clean InAs(110), etch step (*As)2(*AsCl)InCl → the surface without it + InCl(g) (InCl leaving; once the site has reacted with 1 Cl2), 1.57 nm^2 surface supercell by HSE06-D3(BJ)//r2SCAN+rVV10 (remark: not checked against measurements; it's only for a move to another site; other bonds change too) -> reaction energy (to the adsorbed products, before desorption) 1.64 eV
bare Ta(110) surface, reaction Me* + H* → CH4 (ligand's removal by adsorbed hydrogen; following CH4 → Me* + H*), periodic surface cell, 1.23 nm² by r2SCAN+rVV10 (remark: not checked against measurements) -> reaction energy (to the separated products) 1.72 eV, reaction energy (to the adsorbed products, before desorption) 1.60 eV, desorption energy of the gaseous product 0.12 eV
amorphous Ta2O5 with 4.7 OH per nm², reaction O-Ti(NMe2)3* + H2O → O-Ti(NMe2)2(OH)* + HNMe2 (co-reactant's ligand exchange; following O-H* + Ti(NMe2)4 → O-Ti(NMe2)3* + HNMe2; the grafted Ti is bonded to two O and one OH of the surface), 1.27 nm² cell by RPBE//r2SCAN+rVV10 (remark: not checked against measurements; one patch of a glass that a learned potential made; other bonds change too) -> reaction energy (from the separated reactants to the separated products) -1.65 eV, reaction energy (from the separated reactants to the adsorbed products, before desorption) -1.34 eV, desorption energy of the gaseous product -0.31 eV
dissociation of adsorbed CH3CH into adsorbed CH2CH and H on Ir(100) by r2SCAN+rVV10//rev-vdW-DF2 (remark: not checked against measurements) -> reaction energy (each species adsorbed separately) -0.66 eV
reaction SiH4* → SiH3* + H* on Ru/Si-terminated CsCl-type RuSi(110) with 2.1 trimethylenemethane (tmm) per nm² preadsorbed, 0.97 nm² cell, tmm: trimethylenemethane by RPBE//rev-vdW-DF2 (remark: not checked against measurements; it may split as it lands) -> reaction energy (each species adsorbed separately) -0.12 eV
AlHBr2* → AlHBr* + Br* step on Al-terminated D0₂₃-ZrAl3(110) by rev-vdW-DF2 (remark: this method puts whole depositions too far uphill) -> reaction energy (each species adsorbed separately) 0.13 eV
(110)-oriented germanium in which every top surface atom carries one H atom, etch step (*Ge)(*GeH)2Ge(NH2) + HCl(g) → (*Ge)(*GeH)GeCl(NH2) + *GeH2 (HCl breaking the Ge-Ge chain bond), supercell cross-section 1.36 nm² by r2SCAN+rVV10 (remark: not checked against measurements) -> reaction energy (from the separated reactants to the product) 0.75 eV
bare wurtzite ZnO(10-10), reaction SiCl3* → SiCl2* + Cl* (further dissociation; following Si2Cl6 → SiCl3* + SiCl3*; the grafted Si is bonded to one O of the surface; SiCl3 = trichlorosilyl), 1.34 nm² cell by rev-vdW-DF2//r2SCAN+rVV10 (remark: not checked against measurements) -> reaction energy -0.71 eV
α-cristobalite SiO2(101) with 4.9 single silanols per nm², reaction O-Si(OEt)3* + NH2 → O-Si(OEt)2(OCHMe)* + NH3 (hydrogen abstraction by a radical; following O-H* + Si(OEt)4 → O-Si(OEt)3* + EtOH; the grafted Si is bonded to one O of the surface), 1.63 nm² cell by HSE06-D3(BJ)//r2SCAN+rVV10 (remark: not checked against measurements) -> reaction energy (from the separated reactants to the separated products) -0.50 eV, reaction energy (from the separated reactants to the adsorbed products, before desorption) -0.76 eV, desorption energy of the gaseous product 0.26 eV
H2O(a) → OH(a) + H(a) on the Rh(111) surface with a preadsorbed fluorine density of 11.9 atoms/nm², cell cross-section 1.01 nm^2 by r2SCAN+rVV10//rev-vdW-DF2 (remark: not checked against measurements; the slab's lower magnetic state isn't used) -> reaction energy (each species adsorbed separately) 2.05 eV
dissociation of adsorbed SiI2OH into adsorbed SiI2 and OH on Si-terminated hexagonal MoSi2(10-11) by RPBE//rev-vdW-DF2 (remark: not checked against measurements; the surface itself rearranges) -> reaction energy (each species adsorbed separately) -0.22 eV
bare Co(0001) surface, reaction F* + SiMe3* → SiMe3F (ligand's removal by a reducing agent's fragment; following SiMe3F → SiMe3* + F*; the grafted Si is bonded to three Co of the surface), periodic surface cell, 0.84 nm² by RPBE//r2SCAN+rVV10 (remark: not checked against measurements) -> reaction energy (to the separated products) -1.28 eV
cyclo[CH2CH2CH2CH2CH2CH2CH2CH2]* → cyclo[CH2CH2CH2CH2CH2CH2CH2CH]* + H* on Al/Cu-terminated θ-CuAl2(101) by RPBE//rev-vdW-DF2 (remark: not checked against measurements) -> reaction energy (each species adsorbed separately) 0.47 eV
HfSiO4 glass, reaction Si-O + NH3 → Si-NH2 + H-O of one molecule with one Si-O bond, lowest obtained in a survey of bonds of the same type by r2SCAN+rVV10 (remark: this method missed its lab check on reaction energies; a learned potential made the glass; the search is unsure in glasses with a metal) -> reaction energy (from the free gas and the empty glass, negative if favourable) -0.66 eV
CH3CH2OH* → CH3CH2O* + H* on EtCp-precovered Mo(110) (2.3 EtCp/nm²), cell cross-section 1.75 nm^2 by rev-vdW-DF2 (remark: not checked against measurements) -> reaction energy (each species adsorbed separately) -1.75 eV
Hf2Si2O5N2 glass, reaction Si-O + NH3 → Si-NH2 + H-O of one molecule with one Si-O bond, lowest obtained in a survey of bonds of the same type by PBE0-D3(BJ) on r2SCAN+rVV10 geometries (remark: the same calculation in r2SCAN+rVV10 missed its lab check on reaction energies; a learned potential made the glass; the search is unsure in glasses with a metal) -> reaction energy (from the free gas and the empty glass, negative if favourable) -0.27 eV
reaction Hf(CH3O)(MeCp)2(CH3)(NH3)* → Hf(CH3O)(MeCp)2(NH3)* + CH3* on Hf/N-terminated HfN(100) by RPBE//rev-vdW-DF2 (remark: this method puts whole depositions too far uphill) -> reaction energy (each species adsorbed separately) -0.33 eV
*Si2Cl6 → *SiCl2SiCl3 + *Cl on Mo5Si3(110) (Si-terminated) by r2SCAN+rVV10//rev-vdW-DF2 (remark: not checked against measurements) -> reaction energy (each species adsorbed separately) -2.05 eV
decomposition of Si3H8* to SiH3SiH2* + SiH3* on Si-terminated Mo3Si(110) with an overlayer of 8.9 Si atoms nm⁻², cell cross-section 1.35 nm^2 by rev-vdW-DF2 (remark: not checked against measurements) -> reaction energy (each species adsorbed separately) -1.18 eV
the reaction EtCpH* → (EtCp)* + H* on Al-terminated NiAl(100), EtCpH: 1-ethylcyclopentadiene by RPBE//rev-vdW-DF2 (remark: not checked against measurements) -> reaction energy (each species adsorbed separately) -0.24 eV
bare anatase TiO2(001), etch step Cl2(g) → Cl (on 1 O and 1 Ti) + Cl (on 1 Ti), with the surface's Ti-O parted (Cl2 breaking its Cl-Cl bond), 1.28 nm² cell by r2SCAN+rVV10 (remark: not checked against measurements; the surface is metastable, as it has a lower form) -> reaction energy (from the separated reactants to the product) -1.28 eV
CH3C(O)CHC(CH2)O elimination step Cu(CH3C(O)CHC(CH2)O)* ⟶ Cu* + CH3C(O)CHC(CH2)O* on an η2-CuAl(001) slab with mixed Al/Cu termination (lattice axes b < c < a) by RPBE//rev-vdW-DF2 (remark: this method puts whole depositions too far uphill) -> reaction energy (each species adsorbed separately) -0.31 eV
otherwise H-covered Si(001)-2×1 with rebonded SB steps, reaction Cl* + H* → HCl(g) (recombinative desorption) at the two atoms of the upper terrace's last dimer (Si-Cl and Ge-H), 4.73 nm² cell by rev-vdW-DF2//r2SCAN+rVV10 (remark: not checked against measurements) -> reaction energy (to the separated products) 2.33 eV, reaction energy (to the adsorbed products, before desorption) 2.08 eV, desorption energy of the gaseous product 0.25 eV
the reaction SiH2Cl2* → SiH2Cl* + Cl* on Co/Si-terminated CoSi(100) precovered with 1.9 (EtCp) per nm², 1.56 nm² cell by RPBE//rev-vdW-DF2 (remark: not checked against measurements; it may split as it lands) -> reaction energy (each species adsorbed separately) -0.26 eV